Calculated properties

| compound | space group | theory | conduction-band effective mass [m_0] |
|---|---|---|---|
| SrTiTeO6 | P312 | DFT (r2SCAN) | 0.96 |
| rhombohedral Ra2La2MgTi3O12 | R-3m | DFT (r2SCAN) | 1.40 |
| rhombohedral BiZnO3 | R3 | DFT (r2SCAN) | 1.20 |
| monoclinic Rb3H3P2O8 | C2/m | DFT (r2SCAN) | 0.48 |
| tetragonal Rb2TaSBr5 | I4mm | r²SCAN+rVV10 | 1.40 |
| triclinic LaBN2 | P-1 | DFT (r2SCAN) | 1.60 |
| cubic thallium hexachlorostannate | Fm-3m | r²SCAN+rVV10 | 0.45 |
| monoclinic C5H12GaN | P21/c | r²SCAN+rVV10 | 1.70 |
| MgB9N | R-3m | DFT (r2SCAN) | 0.45 |
| hexagonal magnesium oxide | P63/mmc | DFT (r2SCAN) | 0.44 |
| monoclinic ErHP4O12 | P21/c | DFT (r2SCAN) | 0.55 |
| monoclinic strontium metaniobate | - | DFT (r2SCAN) | 2.10 |
| rhombohedral mercury(II) hexafluorosilicate | R-3 | DFT (r2SCAN) | 0.71 |
| Be3N2 | P63/mmc | DFT (r2SCAN) | 0.35 |
| tetragonal Ba5Eu8Zn4O21 | I4/m | DFT (r2SCAN) | 22.00 |
| triclinic C5H11NO5S | P-1 | r²SCAN+rVV10 | 1.80 |
| SrCaAs2 | P-62m | r²SCAN+rVV10 | 0.28 |
| rhombohedral K2La2IrO7 | R-3c | DFT (r2SCAN) | 7.80 |
| orthorhombic RbNa2AuO2 | Pnnm | DFT (r2SCAN) | 0.80 |
| C12H8Br2CoN4 | Pnnm | r²SCAN+rVV10 | 20.00 |
| tetragonal calcium hafnate | I4/mcm | DFT (r2SCAN) | 0.84 |
| monoclinic Hf2ON2 | P2/c | DFT (r2SCAN) | 1.30 |
| monoclinic potassium neodymium tetraphosphate | C2/c | DFT (r2SCAN) | 0.53 |
| monoclinic Na3Ho2ScTe6 | C2/m | r²SCAN+rVV10 | 0.55 |
| monoclinic CsAlBP2O8(OH) | P21/c | DFT (r2SCAN) | 0.66 |
| Sr2InMoO6 | I4/mmm | r²SCAN+U | 2.50 |
| tetragonal BeZnGe2As4 | I-4 | DFT (r2SCAN) | 0.24 |
| tetragonal Na3RuH7 | P42/mnm | DFT (r2SCAN) | 0.81 |
| monoclinic C15H12Br2N2O3 | Cc | r²SCAN+rVV10 | 2.00 |
| trigonal cesium tellurite | P321 | r²SCAN+rVV10 | 1.60 |
| monoclinic Ba3ScP3 | P21/c | r²SCAN+rVV10 | 1.40 |
| double perovskite Ba2YOsO6 | - | DFT (r2SCAN) | 0.79 |